| formula | symmetry | system | functional | remark | result |
|---|---|---|---|---|---|
| LaTe1−xBix (x = 0.5) | #225 | randomly mixed alloy | r2SCAN+rVV10 | - | formation energy -1.6 eV/atom |
| Cd1 Cu2 S3 Se1 Sn1 | #8 | (010) surface, top layer CuS, then CdSnSeS, from the bulk band edges | HSE | - | CBM depth below vacuum 5.2 eV |
| RhGeS3 | P21/m | - | r2SCAN+rVV10 | - | monolayer thickness t (top to bottom atomic plane) 5.66 Å; bulk interlayer spacing 8.62 Å; distance of closest approach between atoms of different layers 3.63 Å |
| As2 Ba1 Ge2 | #105 | V_Ba center, site 2a at 0 0 0, in the growth that favours it most | r2SCAN+rVV10 with HSE06 band edges | - | defect formation energy at the valence band maximum (q = 0) 0.95 eV; defect formation energy at the valence band maximum (q = -1) 0.96 eV; defect formation energy at the valence band maximum (q = -2) 1.00 eV |
| Dy2O3 | Ia-3 | interstitial Ru, in the growth that favours it most | r2SCAN with HSE06 band edges | further charges may be stable | defect formation energy at the valence band maximum (q = +4) -4.42 eV; defect formation energy at the valence band maximum (q = +3) -3.77 eV; defect formation energy at the valence band maximum (q = +2) -2.29 eV; defect formation energy at the valence band maximum (q = +1) 1.27 eV; defect formation energy at the valence band maximum (q = 0) 5.60 eV; defect formation energy at the valence band maximum (q = -1) 10.17 eV |
| Ti1 W5 | #65 | (001) surface, top layer TiW2, then 3 W and, on the other side, top layer 3 W, then TiW2 | r²SCAN | - | surface energy γ̄ (mean of top and bottom surfaces) 3.30 J m-2; tensile surface stress averaged over both faces and all in-plane directions 4.2 N/m |
| Mo5Al22 | Fdd2 | (100) surface, ending in Al over MoAl | r²SCAN | - | half the trace of the surface stress tensor (tensile positive) 2.4 N/m |
| chalcopyrite BeSiN2 | I-42d | interstitial Si | r2SCAN with HSE06 band edges | - | donor level (+1/0) above E_v 4.34 eV; donor level (+1/0) below E_c 0.53 eV |